Calculated properties

Task: estimate the HSE06+BSE result for K2SrPbGe2O7 (space group P3).
Answer: 50th-percentile optical transition energy 7.928 eV

Task: estimate the MS-B86bl result for Sc₄Si₃GeO₁₄ (space group R3̄m, rhombohedral).
Answer: 50th-percentile optical transition energy 9.400 eV

Q: What does mBJ give for AgH4WNS4 (space group I-4)?
A: The 50th-percentile optical transition energy is 5.468 eV.

Task: estimate the DFT (r2SCAN) result for CaNbVO₆ (space group Cm, monoclinic) (under +4.5% shear between [010] and [100]).
Answer: 50th-percentile optical transition energy 6.649 eV, ΔE vs. the undeformed cell 4.295 meV atom⁻¹ and shear stress 2.368 GPa

Q: What does DFT (PBEsol) give for ST12 Ge (+3% biaxial strain parallel to (100), zero out-of-plane strain)?
A: The 50th-percentile optical transition energy is 1.835 eV, the ΔE vs. the undeformed cell is 15.59 meV atom⁻¹ and the mean biaxial stress (tension positive) is 3.829 GPa.

Q: What does TM give for SrGa₂P₂ (space group P6₃/mmc, hexagonal)?
A: The 50th-percentile optical transition energy is 3.683 eV.

Q: What does DFT (r2SCAN) give for ZnGeF₆ (space group P3̄1c, trigonal)?
A: The 50th-percentile optical transition energy is 14.60 eV.

Q: What does rev-vdW-DF2 give for SeOCl₂ (space group P2₁/m, monoclinic) (under 1 GPa pressure)?
A: The 50th-percentile optical transition energy is 4.590 eV.

Q: What does r2SCAN+rVV10 give for SiC₂N₄ (space group Pn3̄m, cubic)?
A: The 50th-percentile optical transition energy is 6.718 eV.

Task: estimate the mBEEF result for wolframite InTaO₄ (space group P2/c, monoclinic) (ε_biax = +2% in the (010) plane).
Answer: 50th-percentile optical transition energy 7.855 eV, ΔE vs. the undeformed cell 8.076 meV atom⁻¹ and mean biaxial stress (tension positive) 5.673 GPa

Q: What does MS-PBEl give for SrCa4MgSe6 (space group C2/m)?
A: The 50th-percentile optical transition energy is 6.253 eV.

Task: estimate the DFT (PBEsol) result for Ag₃P₁₁ (space group Cm, monoclinic) (ε_biax = +1% in the (100) plane).
Answer: 50th-percentile optical transition energy 3.537 eV, ΔE vs. the undeformed cell 1.429 meV atom⁻¹ and mean biaxial stress (tension positive) 1.201 GPa

Q: What does DFT (PBEsol) give for SnZrO₃ (space group Amm2, orthorhombic)?
A: The 50th-percentile optical transition energy is 5.952 eV.

Task: estimate the DFT (r2SCAN) result for Na₂Se₅ (space group C2/m, monoclinic) (under +2.25% shear between [001] and [010]).
Answer: 50th-percentile optical transition energy 2.717 eV, ΔE vs. the undeformed cell 0.150 meV atom⁻¹ and shear stress 0.087 GPa

Q: What does DFT (r2SCAN) give for Ag₂AsOF₅ (space group Imm2, orthorhombic) (+2% biaxial strain parallel to (001), zero out-of-plane strain)?
A: The 50th-percentile optical transition energy is 10.51 eV, the ΔE vs. the undeformed cell is 2.649 meV atom⁻¹ and the mean biaxial stress (tension positive) is 1.732 GPa.

Task: estimate the mTASK result for AgInS2O8 (space group C2/m).
Answer: 50th-percentile optical transition energy 14.15 eV